Within TASK, the (100) orthorhombic Ag3BrI2 surface in Imm2 (film thickness 11.3 Å) is found to have an IP of 6.12 eV.
The (100) surface of SnGeTe2 in Fdd2 (10.8 Å film) was studied in HISS+SOC, where its IP equals 4.86 eV.
the (010) monoclinic V2SrO6 surface in C2/m (film thickness 3.6 Å) was studied in DFT-PBEsol, where its IP equals 7.08 eV.
A two-dimensional structure of monoclinic In2Te3 in C2/m (2L) was studied in r²SCAN+D3(BJ), where its IP equals 5.08 eV.
the (11-20) trigonal RbGeSbBr6 surface in P312 (film thickness 10.8 Å) was studied in rev-vdW-DF2, where its IP equals 6.39 eV.
the (11-20) trigonal InBaLiCl6 surface in P312 (film thickness 9.9 Å) was studied in DFT-r2SCAN, where its IP equals 7.54 eV.
A sheet of TiSn2Se6 in C2/m (2 layers) was studied in r²SCAN+D3(BJ), where its IP equals 6.00 eV.
Within SCAN+rVV10, the (100) tetragonal ordered AlP0.8Sb0.2 surface in I-4 (film thickness 17.7 Å) is found to have an IP of 5.21 eV.
Within DFT-r2SCAN, the (11-20) rhombohedral Zn4HgSeTe4 surface in R3m (film thickness 6.4 Å) is found to have an IP of 5.48 eV.
the (001) monoclinic ZrSi2O6 surface in C2/c (film thickness 7.6 Å) was studied in DFT-PBEsol, where its IP equals 6.61 eV.
A two-dimensional structure of monoclinic TiGeTe6 in C2/m (2L) was studied in MS1, where its IP equals 4.79 eV.
Within HISS+SOC, the (010) surface of Rb4Au2O in C2/m (8.7 Å film) is found to have an IP of 3.30 eV.
the (10-10) trigonal Ga3N2P surface in P31m (film thickness 10.2 Å) was studied in DFT-r2SCAN, where its IP equals 5.81 eV.
the (11-20) rhombohedral Al4GaAsSb4 surface in R3m (film thickness 8.6 Å) was studied in r²SCAN+D3(BJ), where its IP equals 5.13 eV.
A two-dimensional structure of rhombohedral La2SeF2Cl2 in R-3m (2L) was studied in rVV10, where its IP equals 6.78 eV.
Within DFT-HSE06, the (010) orthorhombic ReLi5N4 surface in Pmmn (film thickness 10.0 Å) is found to have an IP of 4.71 eV.
A two-dimensional structure of hexagonal Pb2KC2O6F in P63/mmc (1 layer thick) was studied in HSE06+D3, where its IP equals 6.08 eV.
Within r²SCAN+D4, a sheet of CdZn2Se3 in P21/m (2 layers) is found to have an IP of 6.16 eV.
The (100) surface of Ba2Cu2Cd2S5 in C2/m (19.9 Å film) was studied in HISS+SOC, where its IP equals 4.69 eV.
Within r²SCAN+D4, the (010) surface of Zn3SeTe2 in Cc (6.3 Å film) is found to have an IP of 5.45 eV.
Within DFT (LDA), the (101) tetragonal CdS surface in P42/mnm (film thickness 10.7 Å) is found to have an IP of 6.16 eV. In the lab, CdS (P63mc) shows an ionisation energy of 7.21 eV.
Within DFT (LDA), a sheet of MgTe in R-3m (1 layer) is found to have an IP of 6.16 eV.
The (010) surface of MgAg2SiSSe3 in Cm (4.1 Å film) was studied in DFT-HSE06, where its IP equals 6.15 eV.
A sheet of Hf3Ti2Se10 in C2/m (2 layers) was studied in r²SCAN+D3(BJ)-ATM, where its IP equals 5.58 eV.
Within DFT-r2SCAN, the (11-20) rhombohedral ZnCd3STe3 surface in R3m (film thickness 6.6 Å) is found to have an IP of 5.62 eV.
Within v2-sregTM, the (001) monoclinic NbVO4 surface in P2/c (film thickness 5.0 Å) is found to have an IP of 4.76 eV.
Within DFT-r2SCAN, the (11-20) trigonal MnSrTeO6 surface in P312 (film thickness 7.6 Å) is found to have an IP of 6.22 eV.
the (10-10) hexagonal NiRbBr3 surface in P63/mmc (film thickness 18.8 Å) was studied in DFT-PBEsol (remark: not the ground state), where its IP equals 4.62 eV.
Within HISS, the (11-20) rhombohedral VLa2MgO6 surface in R-3 (film thickness 5.5 Å) (remark: doubtful: this k-mesh is coarse for a metal) is found to have an IP of 6.10 eV.
Within rev-vdW-DF2, the (11-20) trigonal SnPbK2As2 surface in P3m1 (film thickness 8.4 Å) is found to have an IP of 3.40 eV.
the (100) monoclinic AgBO2 surface in C2/c (film thickness 8.7 Å) was studied in TASK, where its IP equals 6.15 eV.
the (11-20) trigonal Al2InPSb2 surface in P3m1 (film thickness 8.5 Å) was studied in r²SCAN+SOC, where its IP equals 5.09 eV.